{"compound": "beta-Ga2O3", "system": "Cl_O–N_O center, charge +1, spin 1/2, on the O site with 3 Ga at a mean 1.91 Å and the O site with 3 Ga at a mean 1.87 Å, about C1 symmetry, nucleus: Ga with 4 O at 1.82 to 1.88 Å, 3.4 Å from the atom with the most spin", "method": "HSE06 hybrid DFT", "e²qQ/h for ⁶⁹Ga [MHz]": 18.2, "EFG asymmetry (Vxx − Vyy)/Vzz": 0.72, "Voronoi atomic spin population ρ [electrons]": -0.001, "l = 1 component of the spin population in the atom's PAW sphere [electrons]": -0.001}
{"compound": "wurtzite GaN", "space_group": "P63mc", "system": "Mn on Ga's site, charge +1, spin 3/2, about Cs symmetry, nucleus: Ga with 4 N at 1.93 to 2.00 Å, 3.16 Å from the atom with the most spin, mean of 2 alike", "method": "PBEsol on HSE06 geometries", "e²qQ/h for ⁶⁹Ga [MHz]": 15.8, "Voronoi atomic spin population ρ [electrons]": 0.007}